magnesium-doped cubic rocksalt AlN (18.8% of cation sites) with a compensating nitrogen deficiency of 6.25% of the N sites, σ = 0, single SQS configuration, Al39Mg9N45 by HSE06 on r2SCAN+rVV10 geometries (remark: not checked against measurements) → highest filled level relative to the wurtzite phase's (aligned at the anions) 0.65 eV, lowest empty level relative to the wurtzite phase's (aligned at the anions) 1.44 eV
diamond cubic Si in Fd-3m, Ge on Si's site next to interstitial Fe, net spin 3 μB at charge +1 and 2 μB at charge 0 by DD-r2SCAN (remark: the pair isn't bound at some charges; such values missed their lab check) → vertical emission energy if radiative (electron capture at charge +1) 0.51 eV, vertical photoionization energy (electron release from charge 0) 0.70 eV, vertical emission energy if radiative (hole capture at charge 0) 0.44 eV, vertical photoionization energy (hole release from charge +1) 0.64 eV